- La5Sn3Cl [P63/mcm, #193], C dopant on a Cl site (C_{Cl}), 1/4 substitution: DFT-LDA density of states within about 0.4 eV of the Fermi level 0.721 states/eV per atom
- SrAuSbSe3 [P21/m, #11], neutral vacant Sb site (Va_{Sb}), 24-atom supercell: HSE density of states within about 0.4 eV of the Fermi level 0.233 states/eV per atom